First-principles data

Task: estimate the DFT-PBEsol result for ScCuZn (Cmcm).
Answer: elastic Debye temperature 354.4 K

Q: What does PET-MAD-S 1.6 (machine-learned potential) give for Ta₂S₅ (I4/mmm, No. 139)?
A: The elastic Debye temperature is 257.6 K.

Task: estimate the DFT-PBEsol result for WZ aluminum arsenide.
Answer: elastic Debye temperature 375.4 K
In experiments on AlAs (sphalerite, F-43m), the Debye temperature is 417 K.

Task: estimate the DFT (LDA) result for PbS (P63/mmc) (started as NiAs type).
Answer: elastic Debye temperature 211.2 K
In the lab, PbS (cubic, Fm-3m) shows a Debye temperature of 227 K (single crystal).

Q: What does DFT-PBE give for InAlN2 (R3m)?
A: The elastic Debye temperature is 525.1 K.

Task: estimate the DFT-PBEsol result for Zr₂CP (P4/mmm, No. 123).
Answer: elastic Debye temperature 587.7 K

Q: What does GFN1-xTB (tight binding) give for Ga5P3As2 (Imm2)?
A: The elastic Debye temperature is 335.7 K.

Task: estimate the PET-OMat-S (machine-learned potential) result for GaIn₂Sb₃ (Imm2, No. 44).
Answer: elastic Debye temperature 193.5 K

Q: What does DFT-PBE give for IrRu₃O₈ (Cmmm, No. 65)?
A: The elastic Debye temperature is 534.0 K.

Q: What does DFT-r2SCAN give for InSc₄YN₆ (Cm, No. 8)?
A: The elastic Debye temperature is 720.6 K.

Task: estimate the DFT-r2SCAN result for ZrSnBa₂O₆ (P4/mmm, No. 123).
Answer: elastic Debye temperature 527.4 K

Q: What does DFT-r2SCAN give for bct Sn (I4/mmm)?
A: The elastic Debye temperature is 149.6 K.
As measured, Sn (phase not stated) has a Debye temperature of 195 K (calorimetric, low temperature).

Task: estimate the DFT-PBE result for ordered Sc₀.₇₅Ga₀.₂₅N (R3̄m, No. 166).
Answer: elastic Debye temperature 713.4 K

Task: estimate the DFT-r2SCAN result for ordered Si₀.₅Ge₀.₅ (P6̄m2, No. 187).
Answer: elastic Debye temperature 467.6 K

Q: What does DFT-PBEsol give for paraelectric hexagonal GaYO₃?
A: The elastic Debye temperature is 534.7 K.

Task: estimate the MACE-MPA-0 (machine-learned potential) result for Al₃PN₂ (Cmc2₁, No. 36).
Answer: elastic Debye temperature 656.4 K

Q: What does PET-OMat-S (machine-learned potential) give for AlGa₂NAs₂ (Imm2, No. 44)?
A: The elastic Debye temperature is 395.2 K.

Q: What does DFT-PBEsol give for Sr₂H₂ClBr (P4mm, No. 99)?
A: The elastic Debye temperature is 289.1 K.

Q: What does DFT-PBEsol give for Zr₂ThO₆ (C2/m, No. 12)?
A: The elastic Debye temperature is 402.6 K.

Q: What does DFT-PBEsol give for tantalum carbide (TaC) (P6̄m2, No. 187) (keeping the TaN lattice)?
A: The elastic Debye temperature is 509.3 K.
In experiments on unstrained TaC (NaCl type, Fm-3m), the Debye temperature is 572 K (from elastic constants).

Q: What does MACE-MPA-0 (machine-learned potential) give for B₃NPAs (Cm, No. 8)?
A: The elastic Debye temperature is 744.9 K.

Q: What does DFT-PBEsol give for alpha-iron?
A: The elastic Debye temperature is 516.7 K.
In the lab, it shows a Debye temperature of 455 K (856-layer polytype, calorimetric, from temperature where cv = 2.856R).

Q: What does PET-OMat-S+D3(BJ) (machine-learned potential) give for Al₃In₃P₄As₂ (Cm, No. 8)?
A: The elastic Debye temperature is 339.5 K.

Q: What does DFT-PBEsol give for MoLa₂O₆ (P3̄1m, No. 162)?
A: The elastic Debye temperature is 361.5 K.

Q: What does DFT-PBE give for beta1-ZnPd?
A: The elastic Debye temperature is 310.8 K.

Task: estimate the DFT-PBEsol result for NiVSi (F4̄3m, No. 216).
Answer: elastic Debye temperature 524.3 K

Q: What does DFT-PBE give for wurtzite gallium arsenide?
A: The elastic Debye temperature is 322.4 K.
Experimentally, GaAs (zinc blende, F-43m) has a Debye temperature of 348 K (from elastic constants).

Task: estimate the PET-OMAD-S (machine-learned potential) result for Si₂CSn (Pmm2, No. 25).
Answer: elastic Debye temperature 328.0 K

Q: What does DFT-PBEsol give for Ni₃Y (Pm3̄m, No. 221)?
A: The elastic Debye temperature is 377.8 K.

Q: What does PET-OMat-S (machine-learned potential) give for fcc titanium?
A: The elastic Debye temperature is 352.7 K.
Experimentally, Ti (phase not stated) has a Debye temperature of 420 K (low temperature limit).

Q: What does PET-MAD-S 1.6 (machine-learned potential) give for Al₄PAs₂Sb (Pm, No. 6)?
A: The elastic Debye temperature is 369.4 K.

Task: estimate the PBE+D3(BJ) result for HgZnS2 (P3m1).
Answer: elastic Debye temperature 219.3 K